RbMnP (P4/nmm) (at 300 K) was studied in r2SCAN+rVV10, where its κ_ph ∥ a equals 7.9 W m⁻¹ K⁻¹, its phonon thermal conductivity along b equals 7.9 W m⁻¹ K⁻¹ and its lattice thermal conductivity along the c axis equals 1.8 W m⁻¹ K⁻¹. Within r2SCAN+U, HoCrTeO6 (P-31c) (calculated at 600 K) is found to have a κ_ph ∥ a of 6.1 W m⁻¹ K⁻¹, a phonon thermal conductivity along b of 6.1 W m⁻¹ K⁻¹ and a lattice thermal conductivity along the c axis of 5.1 W m⁻¹ K⁻¹. Within DFT (r2SCAN), PrBi2O4Br (P4/mmm) (calculated at 600 K) is found to have a κ_ph ∥ a of 3.8 W m⁻¹ K⁻¹, a phonon thermal conductivity along b of 3.8 W m⁻¹ K⁻¹ and a lattice thermal conductivity along the c axis of 0.68 W m⁻¹ K⁻¹. Within r2SCAN+rVV10, SrLaAgTe2Se (Cmcm) (calculated at 300 K) is found to have a lattice thermal conductivity κ_L of 1.3 W m⁻¹ K⁻¹, a lattice thermal conductivity without isotope scattering of 1.4 W m⁻¹ K⁻¹, a lattice contribution to the thermal conductivity with 100 nm grains of 1.0 W m⁻¹ K⁻¹, a lattice contribution to the thermal diffusivity of 1.0 mm²/s, a volumetric specific heat at constant volume of 1.33 MJ/(m³ K) and an anharmonic phonon line width in % of frequency (heat-capacity-weighted average) of 2.5. VSb2Se4 (C2/m) (calculated at 300 K) was studied in r2SCAN+rVV10, where its lattice thermal conductivity κ_L equals 2.0 W m⁻¹ K⁻¹, its lattice thermal conductivity without isotope scattering equals 2.1 W m⁻¹ K⁻¹, its lattice contribution to the thermal conductivity with 100 nm grains equals 1.6 W m⁻¹ K⁻¹, its lattice contribution to the thermal diffusivity equals 1.3 mm²/s, its volumetric specific heat at constant volume equals 1.52 MJ/(m³ K) and its anharmonic phonon line width in % of frequency (heat-capacity-weighted average) equals 1.9. MgRuO4 (P21/c) (at 600 K) was studied in DFT (r2SCAN), where its lattice thermal conductivity κ_L equals 4.2 W m⁻¹ K⁻¹, its lattice thermal conductivity without isotope scattering equals 4.3 W m⁻¹ K⁻¹, its lattice contribution to the thermal conductivity with 100 nm grains equals 3.7 W m⁻¹ K⁻¹, its lattice contribution to the thermal diffusivity equals 1.2 mm²/s, its volumetric specific heat at constant volume equals 3.56 MJ/(m³ K) and its anharmonic phonon line width in % of frequency (heat-capacity-weighted average) equals 4.7. Within DFT (r2SCAN), 2H-CuScO2 (P63/mmc) (calculated at 300 K) is found to have a κ_ph ∥ a of 21 W m⁻¹ K⁻¹, a phonon thermal conductivity along b of 21 W m⁻¹ K⁻¹ and a lattice thermal conductivity along the c axis of 33 W m⁻¹ K⁻¹. BaYAgTe2Se (Cmcm) (at 600 K) was studied in r2SCAN+rVV10, where its lattice thermal conductivity κ_L equals 0.93 W m⁻¹ K⁻¹, its lattice thermal conductivity without isotope scattering equals 0.93 W m⁻¹ K⁻¹, its lattice contribution to the thermal conductivity with 100 nm grains equals 0.77 W m⁻¹ K⁻¹, its lattice contribution to the thermal diffusivity equals 0.68 mm²/s, its volumetric specific heat at constant volume equals 1.37 MJ/(m³ K) and its anharmonic phonon line width in % of frequency (heat-capacity-weighted average) equals 5.0. Within r2SCAN+U, CaFe3O5 (Cmcm) (calculated at 600 K) is found to have a lattice thermal conductivity κ_L of 3.1 W m⁻¹ K⁻¹, a lattice thermal conductivity without isotope scattering of 3.1 W m⁻¹ K⁻¹, a lattice contribution to the thermal conductivity with 100 nm grains of 2.7 W m⁻¹ K⁻¹, a lattice contribution to the thermal diffusivity of 0.84 mm²/s, a volumetric specific heat at constant volume of 3.64 MJ/(m³ K) and an anharmonic phonon line width in % of frequency (heat-capacity-weighted average) of 6.7. Within DFT (r2SCAN), Mn3Ni2 (P4/mmm) (calculated at 600 K) (remark: metallic, and in good metals electrons carry most of the heat; the lattice part leaves out scattering by electrons, so may be too high) is found to have a lattice thermal conductivity κ_L of 6.4 W m⁻¹ K⁻¹, a lattice thermal conductivity without isotope scattering of 6.5 W m⁻¹ K⁻¹, a lattice contribution to the thermal conductivity with 100 nm grains of 5.6 W m⁻¹ K⁻¹, a lattice contribution to the thermal diffusivity of 2.0 mm²/s, a volumetric specific heat at constant volume of 3.15 MJ/(m³ K) and an anharmonic phonon line width in % of frequency (heat-capacity-weighted average) of 1.6. Within DFT (r2SCAN), Cd2Ge2AsP3 (C2) (calculated at 300 K) is found to have a lattice thermal conductivity κ_L of 11 W m⁻¹ K⁻¹, a lattice thermal conductivity without isotope scattering of 11 W m⁻¹ K⁻¹, a lattice contribution to the thermal conductivity with 100 nm grains of 3.6 W m⁻¹ K⁻¹, a lattice contribution to the thermal diffusivity of 6.5 mm²/s, a volumetric specific heat at constant volume of 1.62 MJ/(m³ K) and an anharmonic phonon line width in % of frequency (heat-capacity-weighted average) of 0.84. CuCoAlSe4 (P4122) (calculated at 600 K) was studied in DFT (r2SCAN) (remark: metallic, and in good metals electrons carry most of the heat; the lattice part leaves out scattering by electrons, so may be too high), where its κ_ph ∥ a equals 3.6 W m⁻¹ K⁻¹, its phonon thermal conductivity along b equals 3.6 W m⁻¹ K⁻¹ and its lattice thermal conductivity along the c axis equals 3.9 W m⁻¹ K⁻¹.